Simulation summary

Ge$_{3}$O$_{8}$Si in Immm / PBE+D3 (remark: doubtful: it includes the strain energy of another functional's geometry) / energy of mixing ΔE$_{mix}$ (reference states: SiO$_{2}$ and GeO$_{2}$, both in space group P42/mnm): 16.51 meV/atom